Compound; Space group; Functional; Remark; Result
rhombohedral Cd4ZnTe5; R3m; WC; -; hole mass (harmonic mean over directions) 0.165 m_e
monoclinic Mg3Zn3SSe2Te3; Pm; DFT-r2SCAN; doubtful; hole mass (harmonic mean over directions) 0.429 m_e
hexagonal SnZnO2; P6_3mc; r²SCAN+rVV10; -; hole mass (harmonic mean over directions) 0.805 m_e
monoclinic K2LaYO4; P2/m; DFT-PBEsol; -; "hole mass (harmonic mean over directions) 1.149 m_e; shear modulus (Hill average) 44.45 GPa; Young's modulus (Hill average) 112.2 GPa; Poisson's ratio (Hill average) 0.262; longitudinal speed of sound in a polycrystal 5.516 km/s"
rhombohedral scandium(III) selenide; R-3; DFT-r2SCAN; -; hole mass (harmonic mean over directions) 0.351 m_e
orthorhombic Cu2GeS2Te; Imm2; mBJ; -; hole mass (harmonic mean over directions) 0.388 m_e
monoclinic Ag3TaS2Te2; C2; DFT-r2SCAN; -; "hole mass (harmonic mean over directions) 0.737 m_e; shear modulus (Hill average) 9.17 GPa; Young's modulus (Hill average) 25.78 GPa; Poisson's ratio (Hill average) 0.406; longitudinal speed of sound in a polycrystal 3.057 km/s"
tetragonal LiIn2SbS2; I-4m2; LAK; doubtful; hole mass (harmonic mean over directions) 0.264 m_e
tetragonal AgMgAsS4; I-4; mBJ; -; hole mass (harmonic mean over directions) 1.738 m_e
tetragonal SrMoSe4; I4_1/a; SOGGA11; -; hole mass (harmonic mean over directions) 0.936 m_e
monoclinic Li4Zn4As3P; Cm; r²SCAN+D3(BJ)-ATM; -; "hole mass (harmonic mean over directions) 0.206 m_e; energy of mixing from LiZnAs and LiZnP in the P63mc structure 2.985 meV/atom"
Cu2TiF6; P-31m; TASK; doubtful; hole mass (harmonic mean over directions) 7.611 m_e
monoclinic BaAgAuF6; C2; DFT-r2SCAN; -; hole mass (harmonic mean over directions) 1.808 m_e
tetragonal Zr2PtNiGe2; P-4m2; DFT-PBEsol; -; "hole mass (harmonic mean over directions) 0.484 m_e; shear modulus (Hill average) 73.87 GPa; Young's modulus (Hill average) 191.1 GPa; elastic constant C11 253.1 GPa; elastic constant C12 89.69 GPa"
Ba3HfSn2O9; P-3m1; vdW-DF-cx; -; hole mass (harmonic mean over directions) 1.115 m_e
trigonal H2AsPZrO6; P3; rVV10; doubtful; hole mass (harmonic mean over directions) 4.219 m_e
monoclinic Sr4Mg2Sb3As; Cm; WC; -; "hole mass (harmonic mean over directions) 0.313 m_e; energy of mixing from Sr2MgSb2 and Sr2MgAs2 in the Cmc21 structure 2.518 meV/atom"
rhombohedral silver iodate; R3m; DFT-PBEsol; doubtful: two programs disagree under PBEsol; hole mass (harmonic mean over directions) 1.154 m_e
rhombohedral NaIrSe2; R-3m; DFT-PBEsol; -; "hole mass (harmonic mean over directions) 0.942 m_e; shear modulus (Hill average) 29.73 GPa; Young's modulus (Hill average) 76.55 GPa; elastic constant C11 149.7 GPa; elastic constant C12 50.54 GPa"
Mg2Si3GeO10; P-1; PBEsol+D3; -; hole mass (harmonic mean over directions) 2.801 m_e
rhombohedral KRhTe2; R-3m; DFT-r2SCAN; doubtful; hole mass (harmonic mean over directions) 0.645 m_e
rhombohedral Na4CaSb2; R-3m; DFT-PBEsol; -; "hole mass (harmonic mean over directions) 0.455 m_e; shear modulus (Hill average) 14.45 GPa; Young's modulus (Hill average) 36.51 GPa; elastic constant C11 50.75 GPa; elastic constant C12 24.51 GPa"
hexagonal SrLiAs; P-6m2; optB88-vdW; -; "hole mass (harmonic mean over directions) 0.522 m_e; shear modulus (Hill average) 28.49 GPa; Young's modulus (Hill average) 68.88 GPa; elastic constant C11 92.73 GPa; elastic constant C12 22.44 GPa"
monoclinic RbAlS2; C2/c; PBEsol+D3(BJ)+SOC; -; hole mass (harmonic mean over directions) 1.655 m_e
orthorhombic GaAl3P3Sb; Pmm2; WC; doubtful; hole mass (harmonic mean over directions) 0.357 m_e
ScSeCl; F-43m; DFT-PBEsol; -; "hole mass (harmonic mean over directions) 0.535 m_e; elastic constant C11 168.2 GPa; elastic constant C12 24.04 GPa; elastic constant C44 -0.24 GPa; median energy of the optical transitions 3.742 eV"
tetragonal CaSnN2; I-42d; r²SCAN+D3(BJ)-ATM; -; hole mass (harmonic mean over directions) 0.770 m_e
tetragonal Al2PBi; I-42d; r²SCAN+D3(BJ); -; hole mass (harmonic mean over directions) 0.258 m_e
rhombohedral RbBrCl2; R-3m; DFT-r2SCAN; -; "hole mass (harmonic mean over directions) 2.005 m_e; shear modulus (Hill average) 6.29 GPa; Young's modulus (Hill average) 16.41 GPa; elastic constant C11 22.39 GPa; elastic constant C12 11.11 GPa"
Mg2AgAlTe4; I-42m; MVS; -; hole mass (harmonic mean over directions) 0.642 m_e
monoclinic Ag3In2GaO6; C2/m; DFT-r2SCAN; doubtful; hole mass (harmonic mean over directions) 0.920 m_e
rhombohedral MgZn4S4Te; R3m; DFT-PBEsol; -; hole mass (harmonic mean over directions) 0.280 m_e